wurtzite AlN (P63mc), C on Al's site, net spin 1 μB at charge 0 and 0 μB at charge -1 | HISS (remark: such values missed their lab check) | vertical PL energy, conduction band electron captured by the defect at q = 0 0.28 eV | E<sub>abs</sub> for electron photoemission to the conduction band from q = -1 (vertical) 3.83 eV | E<sub>em</sub> for hole capture at q = -1 (vertical, if radiative) 2.79 eV | vertical valence-band-to-defect transition energy, initial charge 0 6.34 eV
HfSiO4 (I41/amd), Mn on Hf's site, net spin 4 μB at charge -1 and 5 μB at charge -2 | HISS (remark: such values missed their lab check) | vertical PL energy, conduction band electron captured by the defect at q = -1 3.34 eV | E<sub>abs</sub> for electron photoemission to the conduction band from q = -2 (vertical) 6.24 eV | E<sub>em</sub> for hole capture at q = -2 (vertical, if radiative) 1.97 eV | vertical valence-band-to-defect transition energy, initial charge -1 4.87 eV
beta-Ga2O3 (C2/m), interstitial H next to interstitial O, net spin 1 μB at charge 0 and 0 μB at charge -1, in a metastable form at charge -1 | HSE06 (remark: one charge is never the lowest (negative U); the host also self-traps holes; such energies were too low in their lab check) | E<sub>em</sub> for hole capture at q = -1 (vertical, if radiative) 0.74 eV
4H-silicon carbide, As atom occupying a Si lattice site adjacent to a B atom occupying a C lattice site (As<sub>Si</sub>–B<sub>C</sub>), on the quasi-cubic site of C and the quasi-cubic site of Si, net spin 1 μB at charge +1 and 0 μB at charge 0 | HSE06 (remark: such energies were too low in their lab check) | vertical PL energy, conduction band electron captured by the defect at q = +1 2.69 eV | vertical valence-band-to-defect transition energy, initial charge +1 0.45 eV
monoclinic HfO2 (P21/c), interstitial W, net spin 0 μB at charge 0 and 1 μB at charge -1 | HISS (remark: the spin is unsure; a lower electronic state was found; the host also self-traps holes; such values missed their lab check) | E<sub>em</sub> for hole capture at q = -1 (vertical, if radiative) 4.70 eV
alpha-Al2O3 (R-3c), Pt on Al's site, net spin 0 μB at charge +1 and 1 μB at charge 0 | HISS (remark: such values missed their lab check) | vertical PL energy, conduction band electron captured by the defect at q = +1 3.02 eV | E<sub>abs</sub> for electron photoemission to the conduction band from q = 0 (vertical) 6.56 eV | E<sub>em</sub> for hole capture at q = 0 (vertical, if radiative) 2.89 eV | vertical valence-band-to-defect transition energy, initial charge +1 6.42 eV
zinc-blende SiGe (F-43m), C on Si's site next to a vacancy of Ge, an ordered alloy, net spin 1 μB at charge -1 and 0 μB at charge -2 | DD-r²SCAN (remark: the same atoms are lower as another defect; such values missed their lab check) | vertical PL energy, conduction band electron captured by the defect at q = -1 0.08 eV | E<sub>abs</sub> for electron photoemission to the conduction band from q = -2 (vertical) 0.39 eV | E<sub>em</sub> for hole capture at q = -2 (vertical, if radiative) 0.71 eV | vertical valence-band-to-defect transition energy, initial charge -1 1.01 eV
Si (silicon), substitutional Cd impurity (Cd<sub>Si</sub>), net spin 1 μB at charge -1 and 0 μB at charge -2 | HISS (remark: such values missed their lab check) | vertical PL energy, conduction band electron captured by the defect at q = -1 0.25 eV | E<sub>abs</sub> for electron photoemission to the conduction band from q = -2 (vertical) 0.58 eV | E<sub>em</sub> for hole capture at q = -2 (vertical, if radiative) 0.84 eV | vertical valence-band-to-defect transition energy, initial charge -1 1.17 eV